DFT results

At the rev-vdW-DF2 level, an ordered monolayer of the phosphonic acid C6H2F5O3P (R-PO(OH)2 → RPO3H* + ½ H2, R = pentafluorophenyl) on Ag(111) (clean surface) (molecules packed at 3.97 per nm², 2 to a cell) (remark: not checked against measurements) shows an energy of reaction per attached molecule starting from the unfunctionalised substrate and the gas (negative if downhill) of -1.48 eV, a ΔE_rxn per unit area (vs uncoated surface + gas, negative if exothermic) of -5.9 eV/nm² and a Φ_bare of 4.80 eV.
According to rev-vdW-DF2, an ordered monolayer of the alkene C10H20 (C-H* + R-CH=CH2 → C-CH2CH2R*, R = octyl) on diamond(111) surface whose top C atoms each carry one H (molecules packed at 5.21 per nm², 2 to a cell) (remark: not checked against measurements) has an energy of reaction per attached molecule starting from the unfunctionalised substrate and the gas (negative if downhill) of -0.95 eV and a ΔE_rxn per unit area (vs uncoated surface + gas, negative if exothermic) of -5.0 eV/nm².
According to optB88-vdW on rev-vdW-DF2 geometries, an ordered monolayer of the carboxylic acid C7H6O2 (R-COOH → RCOO* + H*, R = phenyl, H* on a surface anion) on pristine (110) surface of rutile GeO2 (molecules packed at 2.8 per nm², 1 to a cell) (remark: not checked against measurements; sensitive to the slab's thickness) has an energy of reaction per attached molecule starting from the unfunctionalised substrate and the gas (negative if downhill) of -2.38 eV.
At the BEEF-vdW on rev-vdW-DF2 geometries level, an ordered monolayer of the sulfonic acid C18H38O3S (R-SO3H → RSO3* + H*, R = octadecyl, H* on a surface anion) on unmodified AlN (10-10) surface (molecules packed at 4.32 per nm², 2 to a cell) (remark: not checked against measurements) shows an energy of reaction per attached molecule starting from the unfunctionalised substrate and the gas (negative if downhill) of -5.20 eV.
At the optB88-vdW on rev-vdW-DF2 geometries level, an ordered monolayer of the sulfonic acid C10H5F17O3S (R-SO3H → RSO3* + H*, R = 1H,1H,2H,2H-perfluorodecyl, H* on a surface anion) on (001) face of bare monoclinic ZrO2 (molecules packed at 2.48 per nm², 2 to a cell) (remark: not checked against measurements; the surface may rebuild to a lower form; includes a rearrangement of the surface) shows an energy of reaction per attached molecule starting from the unfunctionalised substrate and the gas (negative if downhill) of -3.99 eV.
According to optB88-vdW on rev-vdW-DF2 geometries, an ordered monolayer of the phosphonic acid C8H19O3P (R-PO(OH)2 → RPO3H* + H*, R = octyl, H* on a surface anion) on bare hex-La2O3(0001) (molecules packed at 2.99 per nm², 2 to a cell) (remark: not checked against measurements; protons moved, so the layer isn't quite the equation's product; includes a rearrangement of the surface) has an energy of reaction per attached molecule starting from the unfunctionalised substrate and the gas (negative if downhill) of -4.51 eV.
According to r²SCAN+rVV10 on rev-vdW-DF2 geometries, an ordered monolayer of the thiol C4H10S (R-SH → RS* + ½ H2, R = butyl) on unmodified NiAl (110) surface (molecules packed at 3.46 per nm², 2 to a cell) (remark: not checked against measurements) has an energy of reaction per attached molecule starting from the unfunctionalised substrate and the gas (negative if downhill) of -1.49 eV and a Φ_bare of 4.86 eV.
According to optB88-vdW on rev-vdW-DF2 geometries, an ordered monolayer of the phosphonic acid C11H23O3P (R-PO(OH)2 → RPO3H* + H*, R = undec-10-enyl, H* on a surface anion) on bare rutile SnO2(110) (3.11 molecules per nm², 2 per cell) (remark: not checked against measurements; sensitive to the slab's thickness; a proton has passed between the heads, so the equation gives their average form) has an energy of reaction per attached molecule starting from the unfunctionalised substrate and the gas (negative if downhill) of -4.55 eV.
According to rev-vdW-DF2, an ordered monolayer of the aminosilane C10H12F5NSi (O-H* + R-SiMe2(NMe2) → O-SiMe2R* + HNMe2, R = pentafluorophenyl) on hydroxylated α-Al2O3(0001) (15.3 bridging OH/nm²) (molecules packed at 2.04 per nm², 2 to a cell) (remark: not checked against measurements) has an energy of reaction per attached molecule starting from the unfunctionalised substrate and the gas (negative if downhill) of -0.50 eV and a ΔE_rxn per unit area (vs uncoated surface + gas, negative if exothermic) of -1.0 eV/nm².
According to rev-vdW-DF2, an ordered monolayer of the phosphonic acid C4H11O3P (R-PO(OH)2 → RPO3H* + ½ H2, R = butyl) on Cu(110) (clean surface) (molecules packed at 4.46 per nm², 2 to a cell) (remark: not checked against measurements; a thicker slab binds a little more weakly) has an energy of reaction per attached molecule starting from the unfunctionalised substrate and the gas (negative if downhill) of -2.23 eV and a ΔE_rxn per unit area (vs uncoated surface + gas, negative if exothermic) of -9.9 eV/nm².
According to optB88-vdW on rev-vdW-DF2 geometries, an ordered monolayer of the carboxylic acid C12H24O2 (R-COOH → RCOO* + ½ H2, R = undecyl) on Ir(111) (clean surface) (molecules packed at 3.93 per nm², 1 to a cell) (remark: not checked against measurements; a thicker slab probably binds a little more strongly) has an energy of reaction per attached molecule starting from the unfunctionalised substrate and the gas (negative if downhill) of -2.04 eV.
At the rev-vdW-DF2 level, an ordered monolayer of the phosphonic acid C12H27O3P (R-PO(OH)2 → RPO3H* + H*, R = dodecyl, H* on a surface anion) on unmodified GaN (10-10) surface (molecules packed at 4.06 per nm², 2 to a cell) (remark: not checked against measurements; protons moved, so the layer isn't quite the equation's product) shows an energy of reaction per attached molecule starting from the unfunctionalised substrate and the gas (negative if downhill) of -5.18 eV and a ΔE_rxn per unit area (vs uncoated surface + gas, negative if exothermic) of -21.0 eV/nm².
At the optB88-vdW on rev-vdW-DF2 geometries level, an ordered monolayer of the phosphonic acid C10H6F17O3P (R-PO(OH)2 → RPO3H* + ½ H2, R = 1H,1H,2H,2H-perfluorodecyl) on Rh(111) (clean surface) (molecules packed at 3.22 per nm², 2 to a cell) (remark: not checked against measurements) shows an energy of reaction per attached molecule starting from the unfunctionalised substrate and the gas (negative if downhill) of -2.56 eV.
According to r²SCAN+rVV10 on rev-vdW-DF2 geometries, an ordered monolayer of the phosphonic acid C6H6F9O3P (R-PO(OH)2 → RPO3H* + H*, R = 1H,1H,2H,2H-perfluorohexyl, H* on a surface anion) on bare (101)-oriented anatase TiO2 substrate (molecules packed at 2.58 per nm², 1 to a cell) (remark: not checked against measurements) has an energy of reaction per attached molecule starting from the unfunctionalised substrate and the gas (negative if downhill) of -3.03 eV.
At the rev-vdW-DF2 level, an ordered monolayer of the thiol C10H5F17S (R-SH → RS* + ½ H2, R = 1H,1H,2H,2H-perfluorodecyl) on bare CoSi2(111), ending in a Si-Co-Si trilayer (2.73 molecules per nm², 1 per cell) (remark: not checked against measurements) shows an energy of reaction per attached molecule starting from the unfunctionalised substrate and the gas (negative if downhill) of -2.09 eV, a ΔE_rxn per unit area (vs uncoated surface + gas, negative if exothermic) of -5.7 eV/nm² and a Φ_bare of 5.31 eV.
At the r²SCAN+rVV10 on rev-vdW-DF2 geometries level, an ordered monolayer of the amine C12H27N (R-NH2 → RNH2*, R = dodecyl) on bare RuAl(110) (5.32 molecules per nm², 2 per cell) (remark: not checked against measurements; r2SCAN+rVV10's magnetism here may be an artefact) shows an energy of reaction per attached molecule starting from the unfunctionalised substrate and the gas (negative if downhill) of -1.95 eV and a Φ_bare of 4.81 eV.
According to BEEF-vdW on rev-vdW-DF2 geometries, an ordered monolayer of the phosphonic acid C12H27O3P (R-PO(OH)2 → RPO3H* + ½ H2, R = dodecyl) on bare Ni(111) (4.81 molecules per nm², 1 per cell) (remark: not checked against measurements) has an energy of reaction per attached molecule starting from the unfunctionalised substrate and the gas (negative if downhill) of -1.88 eV and a Φ_bare of 5.28 eV.
According to optB88-vdW on rev-vdW-DF2 geometries, an ordered monolayer of the thiol C6H6S (R-SH → RS* + H*, R = phenyl, H* on a surface anion) on bare tetragonal SrTiO3(001), TiO2-ended (molecules packed at 2.2 per nm², 2 to a cell) (remark: not checked against measurements) has an energy of reaction per attached molecule starting from the unfunctionalised substrate and the gas (negative if downhill) of -1.86 eV.
At the r²SCAN+rVV10 on rev-vdW-DF2 geometries level, an ordered monolayer of the carboxylic acid C11H5F17O2 (R-COOH → RCOO* + ½ H2, R = 1H,1H,2H,2H-perfluorodecyl) on Pd(111) (clean surface) (molecules packed at 3.05 per nm², 1 to a cell) (remark: not checked against measurements; r2SCAN+rVV10's magnetism here may be an artefact) shows an energy of reaction per attached molecule starting from the unfunctionalised substrate and the gas (negative if downhill) of -1.34 eV and a Φ_bare of 5.34 eV.